Simulation summary

Pd2CeMgP2 (#164)
functional: HSE06
theoretical Eg: 0.54 eV

Mo5Nb2 (#12)
functional: LDA
theoretical Eg: 0.00 eV

GeGaF5 (#15)
functional: PBEsol
theoretical Eg: 4.18 eV

RuGaO4 (P21/c)
functional: r2SCAN
theoretical Eg: 0.00 eV